Calculated properties

formula; space group; case; functional; remark; substitutional energy [eV]
Ag2SrSi2; #139; barium-for-strontium substitution, 1 in every 5 substituted; PET-OMAD-S (machine-learned potential); -; 0.32
Na2RbCsSe2; #99; lead-for-sodium substitution, 1 in every 8 substituted; r2SCAN+rVV10; doubtful: it includes the strain energy of another functional's geometry; 2.70
Zn4ScCa; #216; zirconium-for-scandium substitution, 1 in every 4 substituted; r2SCAN; -; 0.57
Fe2LaCaO6; #31; scandium-for-lanthanum substitution, 1 in every 4 substituted; r2SCAN+rVV10; doubtful: it includes the strain energy of another functional's geometry; 1.30
CoRu5W2; #38; molybdenum-for-tungsten substitution (site 1 of 2), 1 in every 8 substituted; PBEsol; -; 0.03
cubic GaN; -; zirconium-for-gallium substitution, 1 in every 16 substituted; PBEsol; doubtful; -0.02
Ag5In; P-62m; Ga substituting for In, 1 in 6; PET-OMat-S (machine-learned potential); -; 0.18
Na2K2SSe; #99; iodine-for-sulfur substitution, 1 in every 4 substituted; SevenNet-l3i5 (machine-learned potential); -; -0.27
Na2NbF6; P42/mnm; Sn substituting for Nb, 1 in 4; PBEsol; -; 1.80
CuScSe2; #10; tellurium-for-selenium substitution (next to 2 Cu and 3 Sc), 1 in every 16 substituted; PBEsol; -; 0.89
NbCs2ClI5; #107; tellurium-for-chlorine substitution, 1 in every 4 substituted; HSE06; -; 1.44
Ir2La3; #148; hafnium-for-lanthanum substitution (14-fold site), 1 in every 18 substituted; PET-MAD-S 1.6 (machine-learned potential); -; 0.09